O$_2$ as a molecular interstitial in an amorphous InGaZnO$_4$ matrix, void-adjacent site, q = 0 geometry: triplet O$_2$, d(O–In) = 2.63 Å, no metal bond on the second O by HSE06 hybrid DFT (remark: a learned potential made the glass; not checked against measurements, and a related check on crystals missed; one site in one model) → (0/2−) thermodynamic transition level below the conduction band edge 0.33 eV, (0/−) thermodynamic transition level below the conduction band edge 0.18 eV, (−/2−) thermodynamic transition level below the conduction band edge 0.47 eV